Calculated properties

| compound | symmetry | system | functional | mean P–C distance (defect P to 3 C neighbours) [Å] |
|---|---|---|---|---|
| 4H-SiC | P63mc | Be on Si's site next to P on Si's site, 4H polytype, charge -1, Cs symmetry | RPBE at r2SCAN's lattice | 1.811 |